Compound  Space group  Theory  Result
SrYCuSe3  #63  r2SCAN shifted to the HSE06 gap  refractive index na at 589 nm 2.78; index of refraction along b at a wavelength of 589 nm 2.69; n (E ∥ c, λ = 589 nm) 2.77
C4H12Co2N2O8P2  #2  r2SCAN+U+rVV10 shifted to the HSE06 gap  refractive index at 589 nm for light polarized at 30° to b 1.64; principal refractive index at 589 nm (axis inclined 46° to c) 1.66; refractive index n at 18° from [100] (λ = 589 nm) 1.67
Cs3K2AuBi2  #166  r2SCAN+rVV10 shifted to the HSE06 gap  refractive index at 589 nm (E ⊥ c) 3.30; n (E ∥ c, λ = 589 nm) 4.94
Li2ReF6  #136  r2SCAN shifted to the HSE06 gap  refractive index at 589 nm (E ⊥ c) 1.55; n (E ∥ c, λ = 589 nm) 1.58
NaBiWMoO8  #82  r2SCAN shifted to the HSE06 gap + spin-orbit coupling  refractive index at 589 nm (E ⊥ c) 2.36; n (E ∥ c, λ = 589 nm) 2.22
Ba3Y2UO9  #164  r2SCAN shifted to the HSE06 gap  refractive index at 589 nm (E ⊥ c) 1.99; n (E ∥ c, λ = 589 nm) 2.01
Cs2TlAs  #38  r2SCAN+rVV10 shifted to the HSE06 gap  refractive index na at 589 nm 3.33; index of refraction along b at a wavelength of 589 nm 2.44; n (E ∥ c, λ = 589 nm) 3.02
YHSe  P-6m2  r2SCAN shifted to the HSE06 gap  refractive index at 589 nm (E ⊥ c) 2.92; n (E ∥ c, λ = 589 nm) 2.93